Within DFT (PBEsol), a neutral gallium vacancy (V$_{Ga}$) (next to 8 Al and 4 Ga) in Ga$_5$Al$_7$ (#12) (simulation box of 36 atoms) is found to have a density of states within about 0.4 eV of the Fermi energy of 0.413 states/eV per atom. Within optB88-vdW, a neutral titanium self-interstitial (Ti$_{i}$) in Ti$_3$VC$_3$ (#63) (simulation box of 28 atoms) (remark: doubtful: the average over energy may be far from the value at the Fermi level itself, and can even change the other way) is found to have a density of states within about 0.4 eV of the Fermi energy of 0.473 states/eV per atom. A neutral lanthanum vacancy (V$_{La}$) in LaRhAl$_5$ (#123) (simulation box of 28 atoms) was studied in r²SCAN+SOC, where its density of states within about 0.4 eV of the Fermi energy equals 0.337 states/eV per atom. An indium atom occupying a tin lattice site (In$_{Sn}$) (next to 2 Ge and 2 Sn) in ordered Sn$_{0.4}$Ge$_{0.6}$ (#5) (1/12 substitution) was studied in r2SCAN meta-GGA, where its density of states within about 0.4 eV of the Fermi energy equals 0.160 states/eV per atom. A lead atom occupying an indium lattice site (Pb$_{In}$) in Y$_6$In$_2$O (#225) (1/8 substitution) was studied in r2SCAN meta-GGA, where its density of states within about 0.4 eV of the Fermi energy equals 0.915 states/eV per atom. Within r2SCAN meta-GGA, a neutral palladium vacancy (V$_{Pd}$) in Pd$_3$Te$_8$ (#148) (simulation box of 33 atoms) is found to have a density of states within about 0.4 eV of the Fermi energy of 0.491 states/eV per atom. Within HSE12s, a neutral vacancy on the Pt sublattice in CoPtNiSi3 (R3m, no. 160) (24 atoms/cell) is found to have a density of states within about 0.4 eV of the Fermi energy of 0.365 states/eV per atom. Within r²SCAN+SOC, Ni3Sn-type Ti$_3$In is found to have a density of states within about 0.4 eV of the Fermi energy of 1.123 states/eV per atom. Within r2SCAN meta-GGA, Ta substituting for Hf in HfZrN2 (P-6m2) (8.33% Ta) is found to have a density of states within about 0.4 eV of the Fermi energy of 0.256 states/eV per atom. A neutral Cu-on-Pt antisite (next to 4 Cu and 8 Pt) in ZrPt6Cu (P4/mmm) (32-atom cell) was studied in DFT (PBEsol), where its density of states within about 0.4 eV of the Fermi energy equals 0.758 states/eV per atom. HfZrSe$_3$Te (#164) was studied in HSE06+D3(BJ), where its density of states within about 0.4 eV of the Fermi energy equals 0.144 states/eV per atom. Within r2SCAN meta-GGA, a neutral In-on-Mg antisite (next to 4 In, 6 Mg and 2 Zn) in Mg5ZnIn2 (C2/m) (32-atom cell) is found to have a density of states within about 0.4 eV of the Fermi energy of 0.357 states/eV per atom. Within DFT (PBEsol), a neutral interstitial oxygen atom (O$_{i}$) in Zr$_2$Ta$_3$WC$_6$ (#164) (simulation box of 36 atoms) is found to have a density of states within about 0.4 eV of the Fermi energy of 0.307 states/eV per atom. Within rev-vdW-DF2, Sr$_2$Zn$_6$Ga$_3$ (#189) is found to have a density of states within about 0.4 eV of the Fermi energy of 0.413 states/eV per atom. NbMoS$_2$Se$_2$ (#25) was studied in GFN1-xTB (tight binding), where its density of states within about 0.4 eV of the Fermi energy equals 0.814 states/eV per atom. Ge substituting for Ga (site 3 of 3) in Ba2Pt3PdGa4 (C222) (1 in 12) was studied in N12, where its density of states within about 0.4 eV of the Fermi energy equals 0.545 states/eV per atom. Within r2SCAN meta-GGA, a neutral aluminum-on-hafnium antisite defect (Al$_{Hf}$) (12-fold site) in Hf$_6$MoAl (#12) (simulation box of 32 atoms) is found to have a density of states within about 0.4 eV of the Fermi energy of 0.826 states/eV per atom. An indium atom occupying a tin lattice site (In$_{Sn}$) in La$_6$SnBi (#123) (1/4 substitution) was studied in BEEF-vdW, where its density of states within about 0.4 eV of the Fermi energy equals 1.342 states/eV per atom. Within MS-PBEl, TiMoC (#160) is found to have a density of states within about 0.4 eV of the Fermi energy of 0.700 states/eV per atom. Within DFT-LDA, HfRh2Ag (P4/mmm) is found to have a density of states within about 0.4 eV of the Fermi energy of 0.853 states/eV per atom. Within rVV10, a neutral H interstitial in ZrPtSe2Te2 (P-3m1) (24-atom cell) is found to have a density of states within about 0.4 eV of the Fermi energy of 0.260 states/eV per atom. A neutral hafnium vacancy (V$_{Hf}$) (site 2 of 3) in Hf$_3$ZrTi$_2$N$_6$ (#1) (simulation box of 36 atoms) was studied in DFT (PBEsol), where its density of states within about 0.4 eV of the Fermi energy equals 0.321 states/eV per atom. ScRh$_2$PtB (#10) was studied in DFT (PBEsol), where its density of states within about 0.4 eV of the Fermi energy equals 0.163 states/eV per atom. Within HSE12s+SOC, N substituting for S (next to 1 Mo and 2 Nb) in NbMo2ReS8 (Pmm2) (1 in 16) is found to have a density of states within about 0.4 eV of the Fermi energy of 0.229 states/eV per atom. Within rVV10, S-site Sb (next to 3 Ta) in HfTaS2Te2 (P3m1, no. 156) (sublattice concentration 1/8) is found to have a density of states within about 0.4 eV of the Fermi energy of 0.450 states/eV per atom. Within rMS-RPBEl, a nickel atom occupying a palladium lattice site (Ni$_{Pd}$) in PdCuAl$_2$ (#225) (1/8 substitution) is found to have a density of states within about 0.4 eV of the Fermi energy of 0.205 states/eV per atom. Within r2SCAN meta-GGA, Cu$_2$SnTe$_3$ (#8) is found to have a density of states within about 0.4 eV of the Fermi energy of 0.169 states/eV per atom. IrCo3Si2 (Pmc21) was studied in DFT-LDA, where its density of states within about 0.4 eV of the Fermi energy equals 0.979 states/eV per atom, its spin polarization near E$_F$ equals -10.26 % and its maximum atom-resolved spin moment equals 0.536 Bohr magnetons. A niobium atom occupying a copper lattice site (Nb$_{Cu}$) in Cu3Au-type PdCu$_3$ (1/24 substitution) was studied in HSE12s, where its density of states within about 0.4 eV of the Fermi energy equals 0.207 states/eV per atom. A barium atom occupying a lanthanum lattice site (Ba$_{La}$) in La$_2$AuIn$_8$ (#123) (1/8 substitution) was studied in DFT (PBEsol), where its density of states within about 0.4 eV of the Fermi energy equals 0.449 states/eV per atom. Sr$_2$Au$_4$ZnAl$_3$ (#21) was studied in WC, where its density of states within about 0.4 eV of the Fermi energy equals 0.490 states/eV per atom. Within vdW-DF-cx, CoAsS (Pmn21) is found to have a density of states within about 0.4 eV of the Fermi energy of 0.154 states/eV per atom.